[TM] ScPt2Ga7 (space group I4/mmm, no. 139): calculated band gap = 0.00 eV
[rVV10] C10Br8N2 (space group P21/c), at 2 GPa: calculated band gap = 1.98 eV
[HSE06+D3(BJ)] Zr2SnSSe5 (space group Cm, no. 8), biaxial ε_∥ = -0.8%, (001) plane: calculated band gap = 0.66 eV
[DD-r²SCANH] GeF4 (space group C2/c, no. 15), ε_biax = +3% in the (010) plane, all other strains zero: calculated band gap = 13.36 eV
[evGW0@r²SCAN] MgPbSnS3 (space group P3m1, no. 156): calculated band gap = 0.57 eV
[TM] NbNi7 (space group Fm-3m, no. 225), with the lattice vectors of NbRh7: calculated band gap = 0.00 eV
[PBEsol] FeCo5Pd (space group R3m, no. 160), -2.4% uniaxial strain parallel to [11-20]: calculated band gap = 0.00 eV
[LDA+SOC] Fe2Sn (space group P-3m1): calculated band gap = 0.00 eV